Calculated properties

the Fe-Co-Pt compound Fe14CoPt (I4/mmm) was studied in PBEsol, where its atomic volume equals 11 Å3/atom.

the Nb-Ag compound Nb3Ag4 (I4/mmm) was studied in PBEsol, where its atomic volume equals 17 Å3/atom.

ordered SnW0.5Mo0.5Se4 (P3m1) was studied in rev-vdW-DF2, where its atomic volume equals 23 Å3/atom.

Ti4W5 (I4/mmm) (+2.4% uniaxial strain along [100]) was studied in r2SCAN, where its atomic volume equals 16 Å3/atom.